ordered ScTe₀.₅S₀.₅ (space group P6₃/mmc), (0001) in-plane biaxial strain of -3.6% by hybrid DFT (HSE06) -> mean atomic volume 19.8 Å³ per atom
RuSi (ruthenium monosilicide) (space group F-43m) by DFT (r2SCAN) -> mean atomic volume 18.4 Å³ per atom
Na₂ThAu₂Se₄ (space group C2/m) by DFT (r2SCAN) -> mean atomic volume 24.7 Å³ per atom
TiTe₄ (space group P4/mcc) by DFT (LDA) -> mean atomic volume 27.1 Å³ per atom